1. AgBr₆MnSnTl (R3): PET-OMat-S (machine-learned potential) shear modulus (VRH average) 5.83 GPa, VRH-averaged elastic modulus E 16.16 GPa, Γ-point frequency of the computational cell's topmost phonon branch 149.4 cm^-1, Tl₂MnSnBr₆–Ag₂MnSnBr₆ mixing energy (R3̄ endmembers as reference) 18.78 meV atom⁻¹, Poisson's ratio (Voigt–Reuss–Hill average) 0.387, speed of sound (longitudinal, polycrystalline) 2.514 km/s
2. MgAl2SnAs4 (I-42m): HSE06 shear modulus (VRH average) 33.59 GPa, VRH-averaged elastic modulus E 85.95 GPa, second-order elastic constant C11 94.16 GPa, second-order elastic constant C12 50.22 GPa, second-order elastic constant C13 49.79 GPa, second-order elastic constant C33 96.03 GPa